crystal; case; theory; remark; Rh 3d5/2 core-level binding energy (CLBE, Fermi-level reference, aligned to one measured peak) [eV]; Rh 3d5/2 relative binding energy (substrate line set to zero) [eV]; ΔBE_initial(Rh 3d5/2) vs. substrate peak [eV]; Rh 3d5/2 core-level shift from the substrate line (final-state part only) [eV]
uncovered (111) face of rhodium; "surface Rh atom (bonded to H and 9 Rh, and to Si of the adsorbate; 0.1 Å above the adsorbate-free surface's top heavy atom; one of 3 alike) beside reacted SiH3(NMe2) (split into C2H6NSi (on Rh) and 3 × H (on Rh)), coverage 1.01 per nm²"; r²SCAN ΔSCF on r²SCAN+rVV10 geometries; "its lab check passed, but had no case like this; other products may be lower"; 307.05; -0.17; -0.43; 0.26